DFT results

ScLiSTe [R-3m, no. 166] | r2SCAN | density: 3.897 g/cm³ | mean distance to the nearest neighbour: 2.646 Å | lattice constant a: 4.333 Å | lattice constant c: 33.27 Å | mean distance from the Sc site to its 4 nearest neighbours: 2.596 Å
Al3NAs2 [I-4m2, no. 119], +3% equibiaxial strain in (001) | r2SCAN | lowest optical phonon at the zone centre (negative if imaginary): 97.92 cm⁻¹ | mean lattice thermal conductivity at 300 K: 16.13 W/(m K) | lattice thermal conductivity across the c axis at 300 K: 18.39 W/(m K) | mean lattice thermal conductivity at 300 K with a single isotope of each element: 16.13 W/(m K)
In3AlSb4 [I-42m, no. 121] | r²SCAN+rVV10 | calculated band gap: 0.6 eV
BaPbTe2 [R3m] | PBEsol | elastic Debye temperature: 160.1 K
V2Sn [I4/mmm, no. 139] | r2SCAN | lowest optical phonon at the zone centre (negative if imaginary): 182.3 cm⁻¹
TaNb3Se2 [P4mm, no. 99], -1.5% equibiaxial strain in (001) | HSE06+D3(BJ) | lowest optical phonon at the zone centre (negative if imaginary): 74.38 cm⁻¹
MgCu2SiS2TeSe [P1, no. 1] | HSE06 (remark: doubtful: it includes the strain energy of another functional's geometry) | energy of mixing from MgCu2SiS2Se2 and MgCu2SiS2Te2 in the C2 structure: 6.635 meV/atom
Ba2HgO2Br2 [C2/m], +1.2% uniaxial strain along [001] | r²SCAN+D4 | static dielectric constant: 10
ScNi4Cu [F-43m], at 2 GPa | HISS | density of states within about 0.2 eV of the Fermi level: 0.396 states/eV per atom
SrTeF6 [C2/m, no. 12] | PBEsol | bulk modulus: 15 GPa
Zn2Sc2Zr [I4/mmm] | PBEsol | resistivity times mean free path, ρλ (along c): 20.29 10⁻¹⁶ Ω m²
BaSrCu4O4 [I-4m2, no. 119] | PET-OMAD-S (machine-learned potential) | transverse speed of sound in a polycrystal: 2.037 km/s | elastic Debye temperature: 274.9 K